With DD-r²SCAN, we obtain for a Ge-vacancy complex in Si (elemental silicon) (most favourable atomic arrangement for each defect charge) (remark: the spin is unsure) a lowest eigenvalue of the elastic dipole tensor in charge state -1, with the Fermi level at the VBM (positive for lattice expansion) of -22.4 eV, a middle eigenvalue of the elastic dipole tensor, charge state -1, E_F at the valence band maximum (positive for lattice expansion) of -8.2 eV and a highest elastic dipole principal value for the defect with charge -1, Fermi level at the top of the valence band (expansion positive) of -1.5 eV.

With HSE06 on r²SCAN+rVV10 geometries, we obtain for an unsupported 4-cation-layer (101) slab cleaved from ferroelectric o-HfO₂ (Pca21) (polar axis ∥ c, adsorbate-free) (remark: not checked against measurements) a ΔE_bulk of the parent phase relative to the m-phase (P21/c) of 72.4 meV per cation and a vacuum level (VL) offset of the +P face with respect to the −P face of -1.20 eV.

Calculations on the gas-phase reaction Zr(NH2)2(NMe2)2 → Zr(NH2)2(NMe2) + NMe2 with a collision-limit estimate on PBE0-D3(BJ) (remark: not checked against measurements) yield a maximum possible log10 k∞ at 200 °C, k∞ in s⁻¹ of -18.9, a maximum possible log10 k∞ at 300 °C, k∞ in s⁻¹ of -12.2 and a maximum possible log10 k∞ at 400 °C, k∞ in s⁻¹ of -7.6.

Calculations on an isolated pair of neutral Ba and W atoms (lowest electronic state found, relative to the separate atoms) with scalar-relativistic Hartree-Fock (remark: not checked against measurements; lacks spin-orbit coupling, which matters here) yield a pair interaction energy at an interatomic distance of 2 Å of 7.133 eV, a pair interaction energy at an interatomic distance of 2.2 Å of 4.036 eV, a pair interaction energy at an interatomic distance of 2.4 Å of 2.414 eV and a pair interaction energy at an interatomic distance of 2.6 Å of 1.240 eV.

With r²SCAN ΔSCF on r²SCAN+rVV10 geometries, we obtain for a surface Si atom (bonded to 3 Co and 3 Si, and to O of the adsorbate; 0.1 Å below the adsorbate-free surface's top heavy atom) beside intact adsorbed Mo(CO)6 on bare CoSi2(111), ending in a Si-Co-Si trilayer (coverage 0.91 per nm²) (remark: its lab check passed, but had no case like this; at best metastable, as a reacted form is lower) an E_B(Si 2p3/2) (E_F = 0, calibrated to one experimental line) of 99.93 eV, a silicon 2p3/2 core-electron binding energy shift (ΔCEBE) from the same level in the substrate of 0.54 eV, an initial-state component of the Si 2p3/2 binding energy shift with respect to the substrate line of 0.44 eV and a screening component of the substrate-referenced silicon 2p3/2 binding-energy shift of 0.10 eV.

With HSE06 on r²SCAN geometries, we obtain for an O atom (bonded to 2 Ga and 1 Zn; 3.15 Å from the defect) at interstitial H (charge -1; as a hydroxyl; nearest metals In at 2.5 Å, Zn at 2.5 Å, In at 2.9 Å, Zn at 3.0 Å and In at 3.2 Å) in a-InGaZnO (In:Ga:Zn = 2:2:1) (remark: such values missed their lab check; a learned potential made the glass; metals trap two of the electrons, and in HSE06 such forms are almost never as stable as charge +1; includes a lasting rearrangement of the glass) an oxygen-17 quadrupolar coupling C_Q of 5.21 MHz.

With ωB97X-D3(BJ), we obtain for gaseous Nb(OMe)2⁺ (triplet, cation of: dimethoxoniobium) a center-to-ligand Nb-O separation of 1.847 Å and an O–Nb–O valence angle of 180 deg.

With RPBE, we obtain for the superlattice extrinsic stacking fault on (1 1 1) with displacement vector 1/3[-1 -1 2] on each of two planes in L12 Al3Li (remark: not checked against measurements) a stacking fault energy of 0.088 J/m².